Simulation summary

Bi6Ca3Pb3Te16 (R-3m) | r2SCAN meta-GGA | modulus of elasticity in shear 6 GPa | Young's modulus of elasticity 17 GPa
B2TaW (C2/m) | r2SCAN meta-GGA | mass per unit volume 14.91 g/cm³ | decomposition energy ΔE_d (compound minus competing phases) 11 meV/atom | E_coh 7.71 eV per atom | D(E_F) 0.38 per eV per atom
Co2GeIr5 (Amm2) | r2SCAN meta-GGA | mass per unit volume 17.64 g/cm³ | decomposition energy ΔE_d (compound minus competing phases) 148 meV/atom | E_coh 6.06 eV per atom | D(E_F) 0.64 per eV per atom
Au2MnO6Te (C2) | r²SCAN+U | calculated E_g^dir 0.49 eV
Ba4F8Li2O (P4/mmm) | HSE06 hybrid DFT | calculated VBM–CBM gap 4.34 eV
As6K14OZn3 (R-3) | r²SCAN+rVV10 | average volume per atom 33.9 A^3/atom
FeGaN2 (I-42d) | r2SCAN meta-GGA | mass per unit volume 5.63 g/cm³ | decomposition energy ΔE_d (compound minus competing phases) 61 meV/atom | E_coh 4.61 eV per atom
Ce3Ni3Sb4(110) slab (I-43d) | RPBE | E_ads(C) from RPBE 3.10 eV
PtRhSi2(011) slab (P21/m), slab: large | RPBE | E_ads(H) from RPBE -0.61 eV | E_ads(S) from RPBE -0.67 eV | hydrogen adsorption energy minus sulfur adsorption energy calculated with the RPBE functional 0.07 eV
CaGaGeN3 (Cc) | HSE06 hybrid DFT | calculated VBM–CBM gap 3.87 eV
Al2CaO6Si (P21/c) | r2SCAN meta-GGA | bulk modulus B 146 GPa
Pr2AlO3N (I4mm) | r2SCAN meta-GGA | formation energy -2.99 eV per atom
Ni2PtGa3 (Cmmm), element: He | r2SCAN meta-GGA | average binding energy of interstitial He -1.42 eV | ΔV/V_0 on He insertion 8.1 %
HfTi2N3 (I4/mmm) | r2SCAN meta-GGA | average volume per atom 10.3 A^3/atom
double perovskite GeLa2MgO6, neutral vacant O site | r2SCAN meta-GGA | net magnetic moment of the vacancy supercell relative to the pristine supercell 0.00 μB
AlAu2SiTh(112) slab (P4/nmm) | r2SCAN meta-GGA (remark: on (112), with the saddle 0.21 eV below the gas) | kinetic barrier to dissociative adsorption of NH3 gas with the r2SCAN meta-GGA 0.00 eV
Cu5In2O10Sc3 (C2/m) | r2SCAN meta-GGA | total magnetic moment per atom 0.00 μ_B/atom
BaSi2O5 (P21/c), (100) surface | r2SCAN meta-GGA | surface energy γ 0.60 J/m^2
Cu2MoO5 (C2/m) | HSE06 hybrid DFT | largest atomic magnetic moment 0.74 μB | magnetic polarization J 0.00 T | energy of the lowest non-ferromagnetic order relative to the ferromagnetic state -5 meV per magnetic atom
AlGaGeO5 (Pnma), As replacing Ge | the study of a defect in HSE06 (with r²SCAN's lattice and size correction) | E_C − E_D for As (HSE06) 0.89 eV | E_A − E_VBM of the defect (HSE06) 3.39 eV | HSE06 depth of the defect's deepest level from the nearer band edge 0.89 eV
Ga2Mg2S3Te2 (P-3m1) | r²SCAN+rVV10 | mass per unit volume 4.16 g/cm³ | decomposition energy ΔE_d (compound minus competing phases) 22 meV/atom | E_coh 3.69 eV per atom
KTiW3Si8N16 (P63/mmc) | r2SCAN meta-GGA | modulus of elasticity in shear 56 GPa | Young's modulus of elasticity 143 GPa
Ca15Hf2O48Tc2Ti13 (P1) | r2SCAN meta-GGA (remark: the magnetic order is undecided) | total magnetic moment per atom 0.03 μ_B/atom
HgO14Pb3Ru4 (C2) | r2SCAN meta-GGA | total magnetic moment per atom 0.00 μ_B/atom
AuI (Cmcm), (110) surface | r²SCAN+rVV10 | E_vac − E_F 5.13 eV
CrO12TaTi4 (Cmmm) | HSE06 hybrid DFT | average volume per atom 10.5 A^3/atom
niobium pentoxide (Nb2O5) (Pbam) | DD-RSH-CAM with spin-orbit coupling | calculated E_g^dir − E_g (DD-RSH-CAM) 0.02 eV
KNdSeTe(11-20) slab (R3m) | r²SCAN+rVV10 | surface energy γ 0.68 J/m^2
Li6NaO20RbSi8 (P2/m) | r²SCAN+rVV10 | total magnetic moment per atom 0.00 μ_B/atom
Pd22Se3 (C222) | r2SCAN meta-GGA | modulus of elasticity in shear 27 GPa | Young's modulus of elasticity 74 GPa
ScW2B4 (Immm), (112) surface | r2SCAN meta-GGA | surface energy γ 2.62 J/m^2
Co2Hf5Ni10 (Imm2) | r2SCAN meta-GGA | modulus of elasticity in shear 73 GPa | Young's modulus of elasticity 193 GPa